Computed values

Compound & Space group & Method & Enthalpy of formation [eV/atom] & measured \\
\hline
CuAl$_{2}$Si$_{2}$As$_{5}$ & C2 & r²SCAN & -0.30 & - \\
Be$_{2}$GeS$_{4}$ & I$\bar{4}$ & r²SCAN & -0.82 & - \\
Ga2Se3 & I-42d & HSE & -0.68 & Ga2Se3 (phase not stated): formation enthalpy -406 kJ/mol \\
GeSi7C8 & P-4m2 & HSE & -0.19 & - \\
LiSr2As & R3m & r2SCAN+rVV10 & -0.87 & - \\
ZrMo$_{2}$O$_{8}$ & C2/c & HSE & -2.35 & - \\
La$_{4}$Ir$_{6}$O$_{19}$ & I23 & r²SCAN & -1.90 & - \\
Fr$_{2}$CsH$_{3}$ & P$\bar{3}$m1 & r²SCAN & -0.21 & - \\